Calculated properties

compound	space group	theory	remark	result
tetragonal Cs<sub>3</sub>InBr<sub>4</sub>	I4/mmm	r²SCAN	-	hole mass (harmonic mean over directions) 0.700 m_e; shear modulus (Hill average) 5.27 GPa; Young's modulus (Hill average) 14.00 GPa; elastic constant C11 31.45 GPa; elastic constant C12 4.06 GPa; elastic constant C13 4.63 GPa
orthorhombic CsRbTe<sub>3</sub>	Cmc2<sub>1</sub>	HSE	doubtful	hole mass (harmonic mean over directions) 1.327 m_e
orthorhombic Cs<sub>2</sub>Na<sub>4</sub>CuAgO<sub>4</sub>	Cmmm	rSCAN	doubtful	hole mass (harmonic mean over directions) 3.124 m_e
tetragonal aluminum niobate (AlNbO<sub>4</sub>)	I4<sub>1</sub>md	GGA-PBEsol	-	hole mass (harmonic mean over directions) 1.779 m_e; shear modulus (Hill average) 109.3 GPa; Young's modulus (Hill average) 281.2 GPa; elastic constant C11 422.7 GPa; elastic constant C12 47.83 GPa
trigonal HgMg<sub>2</sub>S<sub>2</sub>Te	P3m1	HSE	-	hole mass (harmonic mean over directions) 0.274 m_e
monoclinic BaSrGeAs<sub>2</sub>	P2<sub>1</sub>	mBEEF	-	hole mass (harmonic mean over directions) 0.880 m_e; median energy of the optical transitions 3.439 eV
tetragonal ordered CaPbTe<sub>0.5</sub>S<sub>1.5</sub>	I4/mmm	r²SCAN	-	hole mass (harmonic mean over directions) 0.172 m_e; shear modulus (Hill average) 25.34 GPa; Young's modulus (Hill average) 65.46 GPa; energy of mixing from CaPbTe2 and CaPbS2 in the P4/mmm structure 67.97 meV/atom; Poisson's ratio (Hill average) 0.292; longitudinal speed of sound in a polycrystal 3.982 km/s
RbLi2YCl6	R-3	r²SCAN	doubtful	hole mass (harmonic mean over directions) 1.613 m_e
monoclinic BaScCuTe<sub>3</sub>	P2<sub>1</sub>/m	AM05	doubtful: the gap is so narrow that the bands may be inverted	hole mass (harmonic mean over directions) 0.402 m_e
RbCdBiBr2Cl4	C2	LDA	-	hole mass (harmonic mean over directions) 2.349 m_e; energy of mixing from RbCdBiBr6 and RbCdBiCl6 in the P312 structure -1.399 meV/atom
monoclinic ordered Hf<sub>0.25</sub>Zr<sub>0.5</sub>Ti<sub>0.25</sub>S<sub>2</sub>	Pm	rVV10	-	hole mass (harmonic mean over directions) 0.660 m_e
orthorhombic HfSnGe<sub>2</sub>O<sub>8</sub>	Imm2	r2SCAN+D3(BJ)	-	hole mass (harmonic mean over directions) 1.580 m_e
rhombohedral titanium dichloride (TiCl<sub>2</sub>)	R3m	r2SCAN+rVV10	doubtful	hole mass (harmonic mean over directions) 1.342 m_e
trigonal Tl<sub>6</sub>AsPO<sub>8</sub>	P3	GGA-PBEsol	-	hole mass (harmonic mean over directions) 1.321 m_e; energy of mixing from Tl3PO4 and Tl3AsO4 in the P63 structure 0.080 meV/atom
orthorhombic ordered ZnS<sub>0.25</sub>Se<sub>0.5</sub>Te<sub>0.25</sub>	Amm2	GGA-PBEsol	-	hole mass (harmonic mean over directions) 0.218 m_e; shear modulus (Hill average) 28.34 GPa; Young's modulus (Hill average) 73.93 GPa; highest zone-centre vibration of the computed cell 283.6 cm⁻¹; Poisson's ratio (Hill average) 0.304; longitudinal speed of sound in a polycrystal 4.379 km/s
hexagonal germanium diiodide (GeI<sub>2</sub>)	P6<sub>3</sub>mc	GLLB-SC	-	hole mass (harmonic mean over directions) 1.446 m_e